* Sc<sub>8</sub>Ti<sub>10</sub>N<sub>21</sub> in Cm, #8: DFT-r2SCAN formation energy per atom -1.85 eV per atom
* K<sub>2</sub>Cu<sub>4</sub>Fe<sub>2</sub>S<sub>5</sub> in Cmmm, #65: DFT-r2SCAN formation energy per atom -0.65 eV per atom